Formula  Space group  System  experimental value  Theory  Calculated energy gap [eV]
SrZrN$_2$  R$\bar{3}$m, #166  -  -  evGW0@r2SCAN  0.84
Fe$_5$Si$_7$  I4mm, #107  -1% (001) biaxial strain  -  GGA-PBEsol  0.00
MoRh  P4/mmm, #123  -0.8% (001) biaxial strain  unstrained MoRh (phase not stated): band gap = 0 eV (a metal, no gap)  HSE06 hybrid DFT  0.00
CsMgBiBr$_6$  P$\bar{3}$1c, #163  -  -  HSE06 hybrid DFT  4.39
RbCrI3  C2/m  spins ferromagnetic  -  HLE16  0.00
Ra4SrTe5  R-3m  on the lattice of Ba4SrTe5  -  MVS  2.34
TiC  P-6m2  on the lattice of MoC  -  GW (G0W0@PBEsol)  0.00
ReSnTeS$_2$Se  Cm, #8  -3% (010) biaxial strain  -  HSE06 hybrid DFT  0.00
MnVSe3  P21/m  +0.75% biaxial strain in the (001) plane  -  HSE06 hybrid DFT  0.00
Ta$_3$W$_3$Ti$_2$  Immm, #71  at a pressure of 16 GPa  -  HSE12  0.00
CaMgTi$_4$O$_{10}$  Amm2, #38  +0.5% uniaxial deformation along [001]  -  r2SCAN+D3(BJ)  3.18
CS$_2$  P4$_2$/mnm, #136  -  -  M08-SO  6.18